Simulation summary

Formula	Space group	System	Functional	Result
MoS2	-	sheet, +1% uniaxial strain along a shortest lattice vector	Stillinger-Weber (force field)	lowest optical phonon at the zone centre (negative if imaginary) 268.6 cm⁻¹
CaPb2Sb2	P-3m1	-	DFT (PBEsol)	lowest optical phonon at the zone centre (negative if imaginary) 36.67 cm⁻¹
KErH2	P-3m1	-	MACE-MPA-0 (machine-learned potential)	lowest optical phonon at the zone centre (negative if imaginary) -48.34 cm⁻¹
GeSiO4	Cmmm	-2.4% [001] uniaxial strain	DFT (PBEsol)	lowest optical phonon at the zone centre (negative if imaginary) 173.0 cm⁻¹; mean electronic relative permittivity 3.825